[HISS] ordered Sr0.25Ca0.75Ag (space group P3m1), on the lattice of SrCa3Cu4: theoretical VBM–CBM gap = 0.0 eV
[r2SCAN+SOC] LaAuIn5 (space group P4/mmm): electronic DOS in a window of about ±0.2 eV centered on the Fermi energy = 0.379 states/eV per atom
[r2SCAN+D3(BJ)] C4H12Sb10S8 (space group P-1), at 2 GPa: reciprocal of the direction-averaged inverse hole effective mass = 1.086 m0
[MS1] ordered CdS0.75Se0.25 (space group Pc) (remark: doubtful: it includes the strain energy of another functional's geometry): ΔE_f = -0.6 eV per atom
[DFT (r2SCAN)] NbRh2Co (space group Ama2): ΔE_f = -0.3 eV per atom
[WC] PdNi2AgIn2 (space group Cmmm) (remark: doubtful: it includes the strain energy of another functional's geometry): ΔE_f = -0.1 eV per atom
[r2SCAN+rVV10] InSnCrCl6 (space group P3), +4.5% shear strain between [1-100] and [11-20]: average nearest-neighbour interatomic distance = 2.466 angstrom, smallest first-neighbour distance of tin = 2.673 angstrom, longest Sn bond length in the first coordination shell = 3.196 angstrom
[mBEEF] Zr3Co4Si4 (space group Immm): electronic DOS in a window of about ±0.4 eV centered on the Fermi energy = 0.631 states/eV per atom